MACE-MPA-0 (machine-learned potential) gives the (001) surface of InNbO4 in P2/c (10.3 Å film) a surface energy of 1.06 J/m2.
LDA predicts that the (0 0 1) face of aluminium in No. 213 (5.2 Å thick film) (remark: doubtful: it includes the strain energy of another functional's geometry) has a surface energy of 1.03 J/m2. When Al (phase not stated) is measured, the mean surface energy is 1.08 J/m² (at melting point).
WC gives the (1 0 1) face of Sn2Co2Ca in No. 139 (7.8 Å thick film) (remark: doubtful: it includes the strain energy of another functional's geometry) a surface energy of 1.37 J/m2.
PBEsol predicts that the (1 0 0) face of RhRuBaP2 in No. 119 (7.9 Å thick film) has a surface energy of 1.49 J/m2.
PBEsol predicts that the (0 1 0) face of ZnHgBe2Se4 in No. 8 (3.9 Å thick film) has a surface energy of 0.24 J/m2.
PET-OMat-S (machine-learned potential) gives the (0 0 1) face of Co2IrCr in No. 63 (8.0 Å thick film) a surface energy of 2.45 J/m2.
PBEsol gives the (11-20) face of Hf2CBi in No. 194 (3.4 Å thick film) a surface energy of 1.53 J/m2.
PBEsol predicts that the (1 0 0) face of V2WO6 in No. 136 (9.3 Å thick film) (remark: doubtful) has a surface energy of 0.95 J/m2.
HSE06 predicts that the (1 0 0) face of MoTiSi4 in No. 12 (13.5 Å thick film) (remark: doubtful: it includes the strain energy of another functional's geometry) has a surface energy of 1.36 J/m2.
PBEsol predicts that the (10-10) face of SnNiLa3 in No. 194 (19.2 Å thick film) has a surface energy of 0.69 J/m2.
PET-OMat-S (machine-learned potential) gives the (1 0 0) face of FeInCu2Se4 in No. 121 (14.1 Å thick film) a surface energy of 0.55 J/m2.
PET-OMAD-S (machine-learned potential) predicts that the (1 1 0) face of Sn4AgMg5 in No. 123 (4.7 Å thick film) has a surface energy of 0.59 J/m2.
MS1 gives the (0 0 1) face of Pb2MgS3 in No. 71 (12.2 Å thick film) (remark: doubtful: it includes the strain energy of another functional's geometry) a surface energy of 0.31 J/m2.
vdW-DF-cx gives the (110) surface of ZrTi3Nb3 in P21/m (7.7 Å film) (remark: doubtful: it includes the strain energy of another functional's geometry) a surface energy of 2.38 J/m2.
LDA gives the (1 1 0) face of Mo2Ti in No. 139 (4.4 Å thick film) (remark: doubtful: it includes the strain energy of another functional's geometry) a surface energy of 2.97 J/m2.
SevenNet-0 (machine-learned potential) predicts that the (010) surface of BaPt2InSn in P21/m (9.3 Å film) has a surface energy of 0.52 J/m2.
PBEsol predicts that the (110) surface of Ag9Cu in Pmmm (4.6 Å film) has a surface energy of 1.04 J/m2.
LDA gives the (11-20) surface of LiSrZnF6 in P312 (5.1 Å film) (remark: doubtful: it includes the strain energy of another functional's geometry) a surface energy of 0.58 J/m2.
PBEsol predicts that the (0 1 0) face of TaCr2MnO8 in No. 65 (9.6 Å thick film) (remark: not the ground state) has a surface energy of 0.83 J/m2.
r2SCAN predicts that the (0 1 0) face of double perovskite RhZnLa2O6 (5.7 Å thick film) has a surface energy of 1.29 J/m2.
r2SCAN+SOC gives the (1 1 0) face of Y3Te2Se in No. 139 (5.9 Å thick film) (remark: doubtful: it includes the strain energy of another functional's geometry) a surface energy of 0.32 J/m2.
rSCAN predicts that the (1 0 0) face of Hg3SeTe2 in No. 119 (6.8 Å thick film) (remark: doubtful: it includes the strain energy of another functional's geometry) has a surface energy of 0.17 J/m2.
SevenNet-l3i5 (machine-learned potential) predicts that the (100) surface of Ru2CoNiAl4 in I4/mmm (10.4 Å film) has a surface energy of 1.94 J/m2.
WC predicts that the (0 1 0) face of zinc monoselenide in No. 59 (18.4 Å thick film) (remark: doubtful: it includes the strain energy of another functional's geometry) has a surface energy of 0.28 J/m2. When ZnSe (F-43m) is measured, the surface energy is 0.6 J/m² ((110) face, fracture energy, fracture experiments).
PET-MAD-S 1.6 (machine-learned potential) gives the (0 1 0) face of W2Nb in No. 65 (13.5 Å thick film) a surface energy of 2.84 J/m2.
r2SCAN gives the (1 0 0) face of PtGdSi in No. 109 (8.2 Å thick film) (remark: doubtful: it includes the strain energy of another functional's geometry) a surface energy of 1.55 J/m2.
HSE06 predicts that the (110) surface of CoB in I41/amd (4.1 Å film) (remark: doubtful: it includes the strain energy of another functional's geometry) has a surface energy of 2.51 J/m2.
PBEsol predicts that the (11-20) face of SnZnNb4C2 in No. 187 (7.9 Å thick film) has a surface energy of 2.41 J/m2.
PET-OMat-S (machine-learned potential) gives the (1 0 0) face of Zr2Hf2CN in No. 65 (11.3 Å thick film) a surface energy of 1.72 J/m2.
HISS gives the (010) surface of Pb5S3Te2 in R-3m (4.3 Å film) (remark: doubtful: it includes the strain energy of another functional's geometry) a surface energy of 0.17 J/m2.
optB86b-vdW gives the (1 0 0) face of PdMnSrAs2 in No. 119 (8.3 Å thick film) (remark: doubtful: it includes the strain energy of another functional's geometry) a surface energy of 1.12 J/m2.
PBEsol predicts that the (1 0 0) face of MgCa2Sr2 in No. 139 (6.2 Å thick film) has a surface energy of 0.54 J/m2.